Calculated properties

substitutional Sb on the Se site in freestanding InSe monolayer / r2SCAN+rVV10 (remark: not checked against measurements) / E_f (q = 0) vs. solid Sb and solid Se 2.26 eV